Simulation summary

| formula | system | functional | remark | ¹⁷O quadrupole coupling C_Q (eQV_zz/h) [MHz] |
|---|---|---|---|---|
| glassy InGaZnO4 | O atom (bonded to 1 In, 1 Ga and 1 Zn; 2.65 Å from the defect) at an O vacancy holding two H (charge 0; as two H on metals; the missing O was bonded to 2 Ga and 1 Zn; nearest metals Ga at 1.9 Å, Zn at 2.1 Å, Ga at 2.5 Å, Ga at 3.1 Å and Zn at 3.4 Å) | LAK on r2SCAN geometries | such values missed their lab check; a learned potential made the glass | 4.50 |